DFT results

## 3C-silicon carbide [F-43m], yttrium at the carbon position, charge +3, Y relaxed off the site, no free-carrier scattering, 1e20 defects/cm³
r2SCAN + T-matrix and Boltzmann transport results
remark: this method missed its lab check on dopants that give free carriers
mean phonon-defect scattering rate from the mass change alone (2 THz): 0.59 ns⁻¹
mean phonon-defect scattering rate from the mass change alone (3 THz): 4.2 ns⁻¹
mean phonon-defect scattering rate from the mass change alone (4 THz): 23 ns⁻¹
mean phonon-defect scattering rate from the mass change alone (6 THz): 330 ns⁻¹
mean phonon-defect scattering rate from the mass change alone (8 THz): 100 ns⁻¹
mean phonon-defect scattering rate from the mass change alone (12 THz): 66 ns⁻¹

## C₂F₅ + F channel of gas-phase C₂F₆ dissociation, parent molecule: hexafluoroethane
PBE0-D3(BJ)//ωB97X-D3(BJ) results
remark: not checked against measurements
bond dissociation energy at 0 K: 5.18 eV

## RuSi [Pm-3m], (100) surface, 17.5 Å slab, relaxed in the 1×1 cell, cut between atomic planes 1.46 Å apart, with Ru outermost on one side and Si on the other, on the side cut with Si outermost, for the Ru atom 1.49 Å below the outermost atom
r²SCAN results
remark: r2SCAN probably overstates the clean faces' magnetism
outward displacement from the bulk site: -0.01 Å
lateral displacement from the bulk site: 0.00 Å
Bader charge: -0.88 e
shortest Ru-Si distance: 2.505 Å

## clean m-HfO₂(-111), C atom (bonded to 3 H and C; 2.2 Å above the adsorbate-free surface's top heavy atom; one of 2 alike) of intact adsorbed GaEt3, coverage 0.76 per nm²
PBEsol ΔSCF on r2SCAN+rVV10 geometries results
remark: its lab check passed, but had no case like this
core-level C 1s binding energy (from the vacuum level of the adsorbate-free surface, calibrated to one measured line): 289.27 eV

## TaSn₂ [Fddd], r2SCAN structure, axes a < b < c
r2SCAN with spin–orbit coupling results
mean Fermi velocity: 4.74 ×10⁵ m/s

## alpha-quartz silica [P3₂21], palladium interstitial defect
DD-RSH-CAM results
distance from the Pd atom to its nearest neighbour, O (charge +2): 2.11 Å
distance from the Pd atom to its nearest neighbour, O (charge +1): 2.13 Å
distance from the Pd atom to its nearest neighbour, O (charge 0): 2.34 Å
distance from the Pd atom to its nearest neighbour, Si (charge -1): 2.23 Å
distance from the Pd atom to its nearest neighbour, Si (charge -2): 2.24 Å

## aqueous half-reaction [PtCl3(OH)3]²⁻ + 2 H⁺ + 2 e⁻ ⇌ [PtCl3(OH)]²⁻ + 2 H2O
DLPNO-CCSD(T)/CBS//B3LYP-D4 plus ωB97M-V/SMD solvation with no outer waters results
remark: the same calculation in ωB97M-V/SMD missed its lab check; the method's mean absolute error on like measurements is 0.29 V
standard reduction potential vs SHE: 1.12 V

## gaseous Pt(CO)2(NH3), name: amminedicarbonylplatinum
binary-encounter-Bethe (BEB) theory on Hartree-Fock orbitals with an ωB97M-V threshold results
remark: not checked against measurements; Hartree-Fock's electronic state may differ from DFT's
total electron-impact ionization cross section at 10 eV: 0.367 Å²
total electron-impact ionization cross section at 12 eV: 1.25 Å²
total electron-impact ionization cross section at 15 eV: 2.65 Å²
total electron-impact ionization cross section at 20 eV: 5.15 Å²
total electron-impact ionization cross section at 30 eV: 9.58 Å²
total electron-impact ionization cross section at 50 eV: 13.5 Å²

## AuAl2 [Fm-3m], Al on Au's site
RPBE + defect scattering theory results
remark: not checked against measurements; spin-orbit coupling would change it
residual resistivity in the dilute limit: 2.26 μΩ cm per at.%

## isolated neutral Co–Mo diatomic system, lowest electronic state found, head-on collision, by centre-of-mass energy
scalar-relativistic Hartree-Fock results
remark: not checked against measurements
distance of closest approach (at 10 eV): 1.665 Å
distance of closest approach (at 30 eV): 1.291 Å
distance of closest approach (at 100 eV): 1.016 Å
distance of closest approach (at 300 eV): 0.801 Å
distance of closest approach (at 1000 eV): 0.600 Å
distance of closest approach (at 3000 eV): 0.4204 Å

## initially bare C-type (bixbyite) Y₂O₃(111) after 2-for-1 substitution of Cl for O at 0.5 O sites per square nanometer, reaction O(surface) + 2 HCl(g) → 2 Cl(surface) + H2O(g), 1.94 nm² cell
HSE06//r2SCAN+rVV10 results
remark: not checked against measurements
mean reaction energy (from zero up to this coverage): -3.64 eV

## osbornite (titanium nitride), silver at the titanium position
GGA-PBEsol results
remark: not checked against measurements
isotropic principal value of the elastic dipole (positive if it expands the crystal): 11.1 eV

## a-SiBCN containing 8 at.% H (Si₂₈B₂₄N₅₄C₈H₁₀ cell), reaction Si-N + H2O → Si-OH + H-N of one molecule with one Si-N bond, at one 1.84 Å bond picked for a low transition state, with the attacked Si bonded to 4 N, and the leaving N to 3 Si at angles of 108° and 129° to the bond
r2SCAN on r2SCAN+rVV10 geometries results
remark: the same calculation in r2SCAN+rVV10 missed its lab check on reaction energies; the glass is a bond-switching model; this glass's gap and easiest reactions may be those of defects
reaction energy (from the free gas and the empty glass, negative if favourable): -1.99 eV

## breakdown of CH₃NH already adsorbed on Si/Ti-terminated Ti₅Si₃(0001) into CH₃* and NH*
optB88-vdW//rev-vdW-DF2 results
remark: not checked against measurements; the program warned about an electronic state
reaction energy (each species adsorbed separately): -1.96 eV

## two-terminal structure with hcp Ru(0001) leads joined by a B1-phase TiN(001) film of 4 atomic planes, listed from the bottom up, matched at 16:11:16 surface cells, strained by up to 2.1%, each crystal's close-packed rows turned from the last one's by 4° then 4°
GGA-PBEsol results
remark: the same calculation in r2SCAN missed its lab check; an idealized interface
work of adhesion (between the TiN and the upper Ru): 2.27 J/m²

## first transition state in the aqueous cleavage of the Si-Ge bond of Si(OSiH3)2(GeH3)-GeH3 (a cluster model of SiGe under its native oxide) by HF2⁻, 3 further explicit waters, etchant at 1 mol/L, associative path; at this point: Si-F forms
B3LYP-D4/C-PCM results
Si-Ge distance (bond to the leaving group): 2.389 Å
magnitude of the imaginary frequency: 66 cm-1
Si-F distance (forming bond): 2.274 Å
angle between the forming bond and the bond to the leaving group: 79 degrees